VBO$_4$ (C222$_1$) / r2SCAN+U / ΔE$_f$: -2.42 eV/atom
GaOsP (Aea2) / DFT (r2SCAN) / ΔE$_f$: -0.16 eV/atom
FeV3O8 (P1) / r2SCAN+U / ΔE$_f$: -2.23 eV/atom
Be$_6$ScC$_4$ (R$\bar{3}$m) / DFT (r2SCAN) / ΔE$_f$: -0.31 eV/atom
In2Ga3O7 (P63/mmc) / DFT (r2SCAN) / ΔE$_f$: -1.85 eV/atom
ScHO (P2$_1$/c) / hybrid DFT (HSE06) / ΔE$_f$: -2.29 eV/atom
NdB$_2$C$_2$ (P4/mbm) / DFT (r2SCAN) / ΔE$_f$: -0.50 eV/atom
Mg$_3$Si$_2$Te$_6$ (R$\bar{3}$) / r2SCAN+rVV10 / ΔE$_f$: -0.62 eV/atom
Hg$_3$Th (P6$_3$/mmc) / DFT (r2SCAN) / ΔE$_f$: -0.32 eV/atom
Al$_2$CdTe$_4$ (Pmm2) / r2SCAN+rVV10 / ΔE$_f$: -0.49 eV/atom
FeTh$_2$B$_{10}$ (Pbam) / DFT (r2SCAN) / ΔE$_f$: -0.62 eV/atom
scheelite-type sodium perrhenate / HSEsol / ΔE$_f$: -1.80 eV/atom [experimental value: formation enthalpy = -1042 kJ/mol (298.15 K)]